Calculated properties

rVV10 gives 3R-NbS2 (-0.5% biaxial strain in the (0001) plane) a lowest zone-center optical phonon frequency (negative if imaginary) of 205.0 cm^-1.
DFT (r2SCAN) gives LiMn2GaO4 (I-42m) (remark: not the ground state) a total magnetic moment per atom of 1.25 μ_B/atom.
vdW-DF2 gives trigonal Ag2Sn3 (P-3m1, trigonal) a bulk modulus of 32 GPa.
PET-OMAD-S (machine-learned potential) gives tetragonal ordered In0.5Al0.5Sn (P4/mmm, tetragonal) (remark: doubtful: it relaxed to a cell whose proportions differ from the given one's by over 8%) a Hill shear modulus of 6.97 GPa, an aggregate Young's modulus Y (VRH) of 20.01 GPa, a C11 of 63.54 GPa, a C12 of 43.72 GPa, a C13 of 49.07 GPa and a C33 of 54.04 GPa.